formula; symmetry; case; expt.; functional; result
Ru2GeSi; No. 4; biaxially strained by +1.5% in the (001) plane, cell otherwise fixed; -; PET-OMat-S (machine-learned potential); lowest optical phonon frequency at Γ (imaginary shown as negative) 116.3 cm⁻¹
GeSi3; No. 31; biaxial ε∥ = -0.75%, (001) plane; -; GFN1-xTB (tight binding); lowest optical phonon frequency at Γ (imaginary shown as negative) 80.90 cm⁻¹
barium scandium tantalum oxide Ba2ScTaO6; No. 123; -; -; PET-OMat-S (machine-learned potential); lowest optical phonon frequency at Γ (imaginary shown as negative) -112.1 cm⁻¹
alpha-B; -; under uniaxial strain of -0.75% in the [1-100] direction; -; CHGNet 0.3.0 (machine-learned potential); lowest optical phonon frequency at Γ (imaginary shown as negative) 221.3 cm⁻¹
strontium titanium hafnium oxide Sr2TiHfO6; No. 99; -; -; MACE-MPA-0 (machine-learned potential); lowest optical phonon frequency at Γ (imaginary shown as negative) -74.60 cm⁻¹
intermetallic Fe4Pd; No. 139; -; -; PET-OMat-S (machine-learned potential); lowest optical phonon frequency at Γ (imaginary shown as negative) 113.7 cm⁻¹
Hg3Se2Te; P63mc; -; -; Stillinger-Weber (force field); lowest optical phonon frequency at Γ (imaginary shown as negative) 19.92 cm⁻¹
tungsten molybdenum oxide WMoO6; No. 225; -; -; PBEsol; lowest optical phonon frequency at Γ (imaginary shown as negative) -596.0 cm⁻¹
InBNP; No. 156; -; -; PET-MAD-S 1.6+D3(BJ) (machine-learned potential); lowest optical phonon frequency at Γ (imaginary shown as negative) 133.8 cm⁻¹
GaAl2B2As5; No. 44; -; -; MACE-MPA-0+D3(BJ) (machine-learned potential); lowest optical phonon frequency at Γ (imaginary shown as negative) 64.15 cm⁻¹
MoSeTe; No. 160; -; -; SevenNet-0+D3(BJ) (machine-learned potential); lowest optical phonon frequency at Γ (imaginary shown as negative) 95.68 cm⁻¹
LiPdGa2; Fm-3m; +0.8% biaxial strain in the (001) plane; -; AM05; lowest optical phonon frequency at Γ (imaginary shown as negative) 132.7 cm⁻¹
Ga5AlP4As2; No. 156; -; -; GFN1-xTB (tight binding); lowest optical phonon frequency at Γ (imaginary shown as negative) 33.16 cm⁻¹
AlGaP2; P-4m2; -; -; GFN1-xTB (tight binding); lowest optical phonon frequency at Γ (imaginary shown as negative) 106.0 cm⁻¹
Ge3Si; No. 187; under uniaxial strain of +3% in the [0001] direction; -; Tersoff (force field); lowest optical phonon frequency at Γ (imaginary shown as negative) 79.99 cm⁻¹
rock-salt HfC; Fm-3m; +1.5% uniaxial strain along [001]; -; PBEsol; lowest optical phonon frequency at Γ (imaginary shown as negative) 410.9 cm⁻¹
CdInAlO4; R3m; -; -; SevenNet-l3i5 (machine-learned potential); lowest optical phonon frequency at Γ (imaginary shown as negative) 69.54 cm⁻¹
GeGa2S4; No. 119; -; -; PET-OMat-S (machine-learned potential); lowest optical phonon frequency at Γ (imaginary shown as negative) -169.8 cm⁻¹
yttrium scandium aluminum nitride YSc2AlN4; No. 160; -; -; PBE; lowest optical phonon frequency at Γ (imaginary shown as negative) 116.4 cm⁻¹
SiGe; No. 166; biaxial ε∥ = -0.5%, (11-20) plane; -; MACE-MPA-0 (machine-learned potential); lowest optical phonon frequency at Γ (imaginary shown as negative) 83.70 cm⁻¹
platinum cobalt silicide Pt3Co5Si8; No. 8; -; -; PET-OMat-S (machine-learned potential); lowest optical phonon frequency at Γ (imaginary shown as negative) 39.83 cm⁻¹
willemite-II Si3N4; -; under uniaxial strain of +2% in the [111] direction; -; GFN1-xTB (tight binding); lowest optical phonon frequency at Γ (imaginary shown as negative) 234.5 cm⁻¹
cubic SrTiO3; No. 221; biaxially strained by +3% in the (001) plane, cell otherwise fixed; unstrained SrTiO3 (Pm-3m): electronic permittivity = 6.1 (refractive index squared); PBEsol; "lowest optical phonon frequency at Γ (imaginary shown as negative) -230.3 cm⁻¹; mean high-frequency relative permittivity 6.499"
lead strontium hafnium oxide PbSrHf2O6; No. 38; -; -; MACE-MPA-0 (machine-learned potential); lowest optical phonon frequency at Γ (imaginary shown as negative) -29.10 cm⁻¹